DFT results

W4MoC4 [I4/m, No. 87] by PBEsol → atomic volume 10.9 Å3/atom
NaSr2NSe [P4/mmm, No. 123] by r2SCAN → atomic volume 24.1 Å3/atom
BeCd3Se2Te2 [Fmm2, No. 42] by MACE-MPA-0 (machine-learned potential) → atomic volume 29.3 Å3/atom
ordered Ta0.5Nb0.5VAl [Imm2, No. 44] by SevenNet-0 (machine-learned potential) (remark: doubtful: it relaxed to a cell whose proportions differ from the given one's by over 8%) → atomic volume 15.7 Å3/atom